DFT results

At the r2SCAN ΔSCF on HSE06 geometries level, an added B atom (bonded to 1 O at 1.35 Å and 2 Si at 2.08 Å; 1.0 Å into the Si from the Si/SiO2 interface at the channel's lower face) at a Si dangling bond (backed by two Si and one O) with B in place of the Si (charge 0; 1.0 Å into the Si from the Si/SiO2 interface at the channel's lower face) in a stack of La-doped HfO2/SiO2 bilayer on the Si(001) substrate (remark: atoms' shifts narrowly missed their lab check; one small model of the interface) shows a B 1s BE (vs. Si VBM, calibrated to one measured peak) of 189.76 eV.